LaCoSb2 (space group P4/nmm)
functional: r2SCAN+rVV10
bulk modulus B0: 74 GPa

Ge2Te3 (space group R-3, rhombohedral)
functional: r2SCAN+rVV10
bulk modulus B0: 14 GPa

AgNb4S8 (space group R3m, rhombohedral)
functional: r2SCAN+rVV10
bulk modulus B0: 58 GPa

Mg4Ir7As6 (space group Im-3m, cubic)
functional: DFT-r2SCAN
bulk modulus B0: 174 GPa

HgPt2Se3 (space group P-3m1, trigonal)
functional: r2SCAN+rVV10
bulk modulus B0: 71 GPa

Ir3Si4 (space group Pnma, orthorhombic)
functional: DFT-r2SCAN
bulk modulus B0: 217 GPa

Ti4CoPd (space group P4/mmm, tetragonal)
functional: r2SCAN+rVV10
bulk modulus B0: 150 GPa

Pd13Ga5 (space group C2/m, monoclinic)
functional: DFT-r2SCAN
bulk modulus B0: 169 GPa